Calculated properties

Li5Ni3N3 (space group P-62m) | r2SCAN (remark: not checked against measurements) | Sharvin conductance per unit area through the (0001) plane: 1.28 ×10¹⁵ S/m² | Sharvin conductance per unit area through the (10-10) plane: 0.117 ×10¹⁵ S/m² | Sharvin conductance per unit area through the (11-20) plane: 0.122 ×10¹⁵ S/m² | Sharvin conductance per unit area through the (10-11) plane: 1.09 ×10¹⁵ S/m² | direction-averaged specific Sharvin conductance: 0.654 ×10¹⁵ S/m²
pristine Ru(0001) slab, band of the B-F stretch of F bonded to B and Ru (one mode per cell) at the reacting site before the step F* + BF2* → BF3 (earlier: BF3 dissociates at its bond to F), 1.0 nm² per periodic cell | PBEsol | average interatomic distance in the bonds that stretch: 1.389 angstrom
non-crystalline InGaZnO4 formed by cooling at 3 kelvin per picosecond, metal with a share of the trapped electrons at an O vacancy (charge 0) | r2SCAN ΔSCF (remark: not checked against measurements; a learned potential made the glass; some sites may ionize in a larger cell; some sites include a lasting rearrangement of the glass) | mean In 3d core-level binding-energy shift over 18 In sites (relative to the In mean in the defect-free film): -0.36 eV | min. ΔBE(In 3d) (18 In sites, vs. mean In BE of the defect-free film): -0.81 eV | Eb(In 3d, highest of 18 In sites) − Eb(In 3d, defect-free film mean): 0.00 eV | In 3d binding energy shift scatter (1σ, 18 sites where the selected atom is In): 0.28 eV | In 3d XPS binding-energy shift from the element's average in the defect-free film (mean over the 8 sites 4-fold coordinated by O): -0.30 eV | In 3d XPS binding-energy shift from the element's average in the defect-free film (mean over the 8 sites 5-fold coordinated by O): -0.44 eV
RuO3(OH)* dissociation to RuO3* + OH* on RuAl(100)-Al | optB88-vdW//rev-vdW-DF2 (remark: this method puts whole depositions too far uphill) | ΔE_rxn (species adsorbed separately): 0.00 eV
O vacancy with added H near the amorphous Al2O3/amorphous InGa3Zn2O8 interface, 0.3 angstroms inside the InGa3Zn2O8 (amorphous) from interface 1 | r2SCAN (remark: one site in one model; the passivant doesn't stay bonded at the defect; its depth differs with its charge; this method missed its lab check) | O-H bond length, charge state +3: 0.983 angstrom | harmonic O–H stretching wavenumber in charge state +3: 3383 cm⁻¹ | anharmonic O–H stretching frequency, charge state +3: 3115 cm⁻¹ | harmonic O-D stretch wavenumber at charge state +3: 2463 cm⁻¹ | O-D local vibrational mode (LVM) frequency with anharmonic correction, charge state +3: 2322 cm⁻¹
gas-phase dissociation TeH(NHMe)⁺ → Te(NHMe)⁺ + H | ωB97M-V//ωB97X-D3(BJ) (remark: not checked against measurements; a ground state's spin is unsure; spin-contaminated) | energy of dissociation at 0 K: 2.52 eV
isolated C⁰–Kr⁰ atom pair, lowest state identified, negative values mean the krypton end is negative | scalar-relativistic r2SCAN | μ at 0.9 Å separation: 2.26 D | μ at 1 Å separation: 2.89 D | μ at 1.1 Å separation: 3.45 D | μ at 1.2 Å separation: 3.88 D | μ at 1.3 Å separation: 4.14 D | μ at 1.4 Å separation: 4.25 D
zirconium impurity at the CSL Σ3 (112)[1-10] symmetric tilt boundary in face-centred cubic copper, Cu-site substitution, d = 3.2 Å from the GB plane, GB area per solute 0.63 nm² | r2SCAN (remark: this method missed its lab check) | dopant or impurity segregation energy, bulk Cu substitutional site as zero (negative if trapped): -0.48 eV
4H-carborundum, Ti(Si)-Va(C) complex, hk configuration, C(h) and Si(k) sites, total magnetic moment 1 μ_B for q = +1 and 0 μ_B for q = 0 | HSE06 + one-dimensional multiphonon theory (remark: the spin is unsure; from an extrapolated curve; other routes probably dominate; such values missed their lab check badly, and real capture can be far faster) | direct multiphonon electron capture cross-section at 300 K, charge state +1: 1.4e-20 cm² | direct multiphonon electron capture cross-section at 150 K, charge state +1: 7.7e-21 cm² | direct multiphonon electron capture cross-section at 450 K, charge state +1: 4.5e-20 cm² | electron trapping coefficient at 300 K via direct multiphonon emission, trap charge state +1 prior to capture: 2.8e-13 cm³/s | activation energy of the electron capture cross-section near 300 K, charge state +1: 0.05 eV
amorphous HfO2 film on amorphous Al2O3, O atom (bonded to 1 Al at 1.88 Å and 2 Hf at 2.05 to 2.16 Å; 2.8 Å from the defect's centre; 1.7 Å into the amorphous HfO2 from the interface) at an O vacancy (charge +2; 3.1 Å into the amorphous HfO2 from the interface) in a stack | r2SCAN ΔSCF on HSE06 geometries (remark: atoms' shifts narrowly missed their lab check; one small model of the interface) | O 1s core-level shift relative to the same atom in the defect-free structure: 0.83 eV
a-InGaZnO (In:Ga:Zn = 3:1:1), O atom (bonded to 3 In and 1 Zn at 2.04 to 2.28 Å), sample 4, generated by quenching, no defect introduced | r2SCAN (remark: such values missed their lab check; a learned potential made the glass) | nuclear quadrupole coupling constant C_Q of ¹⁷O: 2.62 MHz | asymmetry parameter of the nuclear quadrupole interaction: 0.65
wurtzite ZnO (space group P63mc), V on Zn's site, charge +3, no free-carrier scattering, 1e20 defects/cm³ | PBEsol (partly with r2SCAN force constants) + T-matrix and Boltzmann transport (remark: the same calculation in r2SCAN missed its lab check on dopants that give free carriers; the defect's scattering is probably a little low) | defect contribution to the mean phonon scattering rate at 1.5 THz: 4.9 ns⁻¹ | defect contribution to the mean phonon scattering rate at 2 THz: 25 ns⁻¹ | defect contribution to the mean phonon scattering rate at 3 THz: 120 ns⁻¹ | defect contribution to the mean phonon scattering rate at 4 THz: 110 ns⁻¹
TiN(100) (clean surface), reaction [C2H2N3]* + Ru(tmm)(CO)3 → [C2H2N3]Ru(tmm)(CO)2* + CO (Ru(tmm)(CO)3 = tricarbonyl(trimethylenemethane)ruthenium) at a full inhibitor layer of 1,2,4-triazole (bound by triazole → C2H2N3* + ½ H2; 5.6 per nm²), in-plane cell area 1.78 nm² | r2SCAN+rVV10 (remark: its electronic state is in doubt) | TS bond length of the reacting Ru–N pair: 2.20 angstrom | TS bond length of the reacting Ru–C pair: 2.57 angstrom
cubic Si (elemental silicon) (space group Fd-3m), interstitial copper atom at a 90° Shockley partial dislocation, Burgers vector 1/6⟨112⟩, line along ⟨110⟩, glide plane (111), core structure: glide set, with the double-period reconstruction, one defect per 15.4 Å of line | HSE06 on r2SCAN geometries (remark: the same calculation in r2SCAN missed its lab check) | defect–dislocation binding energy for q = +1, positive for attraction: 0.38 eV
H loss from adsorbed CH3OH to give CH2OH* and H* on Mo(110) after preadsorption of 2.3 C5H5 per nm², slab cell with a surface area of 1.75 nm² | optB88-vdW//rev-vdW-DF2 (remark: not checked against measurements) | ΔE_rxn (species adsorbed separately): -0.41 eV
perovskite SrTiO3, (001) film at +2% biaxial strain, space group Ima2, pseudocubic axes a ≤ b | PBEsol on r2SCAN+rVV10 geometries (remark: not checked against measurements) | ⟨Z*aa⟩ of Sr: 2.58 e | mean Born effective charge Z*bb of Sr: 2.58 e | site-averaged BEC of Sr along c: 2.51 e | ⟨Z*aa⟩ of Ti: 6.17 e | mean Born effective charge Z*bb of Ti: 6.17 e | site-averaged BEC of Ti along c: 7.09 e